Within DFT (r2SCAN), interstitial Nb (Nbᵢ) diffusion in HfB₂ [P6/mmm, no. 191] (remark: not checked against measurements) is found to have an E_m in the (001) plane of 1.75 eV, an activation energy for migration in three dimensions of 1.84 eV, an energy of the true interstitial relative to the lowest-energy configuration, in which it occupies a host site of 0.49 eV and an E_m for the direct interstitial mechanism, solute never residing on a host site of 1.26 eV.
A gain peak (mostly the antisymmetric deformation of CH3 bonded to N) in the infrared difference spectrum (after less before, reacting groups only, field normal to the surface, 20 cm-1 line width) of the step SiMe3(NMe2) → SiMe3* + NMe2* on unpassivated Si(100) reconstructed into asymmetric dimers with p(2×2) periodicity (1.2 nm² cell) was studied in r²SCAN+rVV10 (remark: not checked against measurements; the product may have lower forms), where its increase in infrared intensity per cell (equivalent single line of the same height) equals 4.2 km/mol.
A Ga atom (with a share of the trapped electrons; neighbours O at 1.92, 1.95 and 2.04 Å; nearest metal In at 2.70 Å; 4.02 Å from the defect) at interstitial H (charge -1; as a hydroxyl; nearest metals Ga at 2.3 Å, In at 2.3 Å, In at 2.6 Å, In at 2.9 Å and Ga at 2.9 Å) in non-crystalline In–Ga–Zn oxide with [In]:[Ga]:[Zn] = 3:2:1 was studied in DFT (r2SCAN) (remark: a learned potential made the glass; it may ionize in a larger cell; metals trap two of the electrons, and in HSE06 such forms are almost never as stable as charge +1), where its defect-induced increase in the s-electron population of the atom's sphere equals 0.17.
The band of the skeletal bend at CH bonded to two C and Ru (mixed with the bend of CH bonded to two C and Ru; the highest in wavenumber of 4 such; 2 modes per cell) at the reacting site after the step RuCp2 → C10H9Ru* + H* (RuCp2 dissociates at a C-H bond of a ring) on Ru(0001) (clean) (1.0 nm² cell) was studied in r²SCAN+rVV10 (remark: the product may have lower forms), where its contrib. of named motion to band equals 40 %.